Formula	Symmetry	Functional	Result
Mo2Te3Se	P3m1	r2SCAN+rVV10	conduction-band effective mass parallel to the ab plane 0.58 m0; effective mass of electrons along the crystallographic c axis 11 m0
K2YCO7P	P2_1/m	r2SCAN	me* at 5° from the (100) plane normal 0.57 m0; electron effective mass perpendicular to that direction 0.64 m0